DFT results

When CrMoFe intermetallic (No. 65) is calculated with MACE-MPA-0 (machine-learned potential), the Hill shear modulus is 96.40 GPa, the Young's modulus (Voigt–Reuss–Hill average) is 251.7 GPa, the highest phonon frequency at q = 0 for the cell used in the calculation is 251.6 cm-1, the νH is 0.306, the isotropic aggregate VP is 6.335 km/s and the aggregate shear-wave velocity VS is 3.352 km/s.
We ran PET-OMat-S (machine-learned potential) on the titanium gallium antimonide Ti₅GaSb₂ (No. 140) and found that its Hill shear modulus is 59.51 GPa, its Young's modulus (Voigt–Reuss–Hill average) is 152.3 GPa, its single-crystal elastic constant C11 is 219.4 GPa, its single-crystal elastic constant C12 is 84.61 GPa, its single-crystal elastic constant C13 is 62.21 GPa and its single-crystal elastic constant C33 is 188.1 GPa.
We ran DFT (PBEsol) on the silver zinc indium telluride AgZnInTe₃ (No. 8) and found that its Hill shear modulus is 17.11 GPa, its Young's modulus (Voigt–Reuss–Hill average) is 45.74 GPa, its νH is 0.337, its isotropic aggregate VP is 3.407 km/s, its aggregate shear-wave velocity VS is 1.691 km/s and its θD^el is 179.8 K.
When Fe₁₃Co₂Pt intermetallic (No. 123) is calculated with PET-OMat-S (machine-learned potential), the Hill shear modulus is 81.23 GPa, the Young's modulus (Voigt–Reuss–Hill average) is 208.4 GPa, the single-crystal elastic constant C11 is 230.0 GPa, the single-crystal elastic constant C12 is 125.4 GPa, the single-crystal elastic constant C13 is 124.2 GPa and the single-crystal elastic constant C33 is 229.9 GPa.
We ran PET-OMat-S (machine-learned potential) on NiPd5Fe2 (I4/mmm) and found that its Hill shear modulus is 71.21 GPa, its Young's modulus (Voigt–Reuss–Hill average) is 183.9 GPa, its highest phonon frequency at q = 0 for the cell used in the calculation is 250.3 cm-1, its mixing energy relative to Ni₃Fe and Pd₃Fe in the Pm3̄m structure is 23.36 meV atom⁻¹, its νH is 0.291 and its isotropic aggregate VP is 4.836 km/s.
We ran DFT (PBEsol) on the gallium bismuth oxide GaBiO₄ (No. 65) and found that its Hill shear modulus is 71.91 GPa, its Young's modulus (Voigt–Reuss–Hill average) is 188.8 GPa, its νH is 0.313, its isotropic aggregate VP is 5.748 km/s, its aggregate shear-wave velocity VS is 3.001 km/s and its θD^el is 438.1 K.
We ran DFT (PBEsol) on antiperovskite Sr3SnO (Pm-3m) and found that its Hill shear modulus is 38.84 GPa, its Young's modulus (Voigt–Reuss–Hill average) is 92.06 GPa, its single-crystal elastic constant C11 is 96.47 GPa, its single-crystal elastic constant C12 is 24.82 GPa, its single-crystal elastic constant C44 is 41.00 GPa and its νH is 0.185.
When the potassium nickel palladium telluride K₄NiPdTe₄ (No. 12) is calculated with DFT (PBEsol), the Hill shear modulus is 10.04 GPa, the Young's modulus (Voigt–Reuss–Hill average) is 26.57 GPa, the highest phonon frequency at q = 0 for the cell used in the calculation is 251.4 cm-1, the mixing energy relative to K₂PdTe₂ and K₂NiTe₂ in the Immm structure is -0.956 meV atom⁻¹, the νH is 0.323 and the isotropic aggregate VP is 2.940 km/s.